Calculated properties

MnAl (Pm-3m), (110) surface, 6.2 Å film by HSE -> calculated energy band gap 0.00 eV
ZrPt$_2$S$_2$Te$_4$ (P3m1, trigonal), neutral point defect Te$_{\mathrm{Zr}}$, 36-atom supercell by rev-vdW-DF2 -> electronic DOS in a window of about ±0.4 eV centered on the Fermi energy 0.431 states/eV per atom
AgInS$_2$O$_8$ (C2/m, monoclinic) by r²SCAN -> atomic volume 13.5 Å³/atom
Sc$_2$CdSe$_4$ (I4$_1$/amd, tetragonal), point defect Mn$_{\mathrm{Sc}}$, substituted fraction x = 1/8 by GGA-PBEsol (remark: doubtful: the moment doesn't fit the electron count, so bands are partly filled on this k-mesh) -> net spin magnetic moment per cell 3.889 μB, largest atomic spin magnetic moment 3.645 μB
In$_3$Se$_2$S$_2$ (C2/m, monoclinic), (110) surface, 14.8 Å thick film by HSE -> IP 5.72 eV
VB$_3$ (C2/m, monoclinic), (001) surface, 11.0 Å thick film by BLYP -> electronic DOS in a window of about ±0.2 eV centered on the Fermi energy 0.488 states/eV per atom
Ga$_3$Al$_5$P$_4$As$_4$ (R3m, rhombohedral), neutral point defect V$_{\mathrm{P}}$ (site 3 of 4), 48 atoms per supercell, pure elements as reference by LDA (remark: doubtful: it includes the strain energy of another functional's geometry) -> energy of formation 3.65 eV
BaRh$_2$In$_9$ (P6/mmm, hexagonal) by HSE -> electronic DOS in a window of about ±0.4 eV centered on the Fermi energy 0.212 states/eV per atom
HfPt$_2$O$_6$ (P$\bar{3}$1m, trigonal), (11$\bar{2}$0) surface, 10.4 Å thick film by r²SCAN -> mean nearest-neighbor separation 1.980 Å, film thickness measured between the outermost atomic centers 9.610 Å, smallest interatomic separation 1.937 Å
trirutile Ta$_2$VO$_6$ by PBEsol+DMFT (remark: not the ground state) -> maximum long-time d-shell magnetic moment in the paramagnetic phase 2.895 μB, instantaneous d-shell moment (maximum over sites) 2.995 μB
RbZn$_2$BO$_3$Cl$_2$ (R32, rhombohedral) by r2SCAN+D3(BJ) -> static dielectric constant 4.7
LiNbFeSn (F$\bar{4}$3m, cubic) by r²SCAN -> atomic volume 14.3 Å³/atom
MgYNiCu (F$\bar{4}$3m, cubic), (110) surface, 9.2 Å thick film by HSE (remark: doubtful: the k-mesh, or the interpolation on it, may be too coarse) -> electronic DOS in a window of about ±0.2 eV centered on the Fermi energy 0.559 states/eV per atom
SbSeCl (P21/m), sheet, 2 layers by PBEsol+D3(BJ) -> calculated energy band gap 0.95 eV
Zr$_2$Ni$_{12}$Si$_7$ (P$\bar{3}$, trigonal), point defect Zn$_{\mathrm{Si}}$ (6-fold site), substituted fraction x = 1/14 by WC (remark: doubtful: it includes the strain energy of another functional's geometry) -> substitutional energy 1.04 eV
Sc$_2$Pd$_3$Al (P$\bar{3}$m1, trigonal), point defect Cd$_{\mathrm{Al}}$, substituted fraction x = 1/8 by GAM -> electronic DOS in a window of about ±0.4 eV centered on the Fermi energy 0.651 states/eV per atom
V$_4$N$_3$ (I4/mmm, tetragonal) by vdW-DF3-opt1 (remark: doubtful: it includes the strain energy of another functional's geometry) -> heat of formation -1.25 eV/atom
Mo3VTe8 (P-6m2), Sb substituting for Te (site 3 of 4), 1 in 24 by optPBE-vdW (remark: doubtful: the moment doesn't fit the electron count, so bands are partly filled on this k-mesh) -> net spin magnetic moment per cell 2.899 μB, largest atomic spin magnetic moment 1.022 μB
ScZrSnC (P$\bar{6}$m2, hexagonal), (11$\bar{2}$0) surface, 5.0 Å thick film by HSE03 -> electronic DOS in a window of about ±0.2 eV centered on the Fermi energy 0.561 states/eV per atom
MgMoF$_5$ (C2/c, monoclinic), point defect Na$_{\mathrm{Mg}}$, substituted fraction x = 1/4 by r²SCAN (remark: not the ground state) -> net spin magnetic moment per cell 11 μB, largest atomic spin magnetic moment 1.867 μB
Pt$_5$Ge$_2$ (C2/c, monoclinic), (100) surface, 10.7 Å thick film by HSE -> calculated energy band gap 0.00 eV
MnFeNiGa (F$\bar{4}$3m, cubic), point defect Hg$_{\mathrm{Ga}}$, substituted fraction x = 1/8 by r²SCAN (remark: doubtful) -> electronic DOS in a window of about ±0.4 eV centered on the Fermi energy 0.684 states/eV per atom, spin polarization near the Fermi level -19.46 %, net spin magnetic moment per cell 43.11 μB
Y8ZnAl2 (C2/m), (100) surface, 8.8 Å film by SevenNet-l3i5 (machine-learned potential) -> specific surface energy 0.85 J m⁻²
As$_2$Se$_3$ (C2/m, monoclinic) by PBEsol+SOC -> calculated widest band gap in the vicinity of the Fermi level 0.495 eV, calculated energy separation between the highest filled and lowest empty states 0.495 eV; vs experimental value: As2Se3 (amorphous): optical gap 1.76 eV (Tauc plot)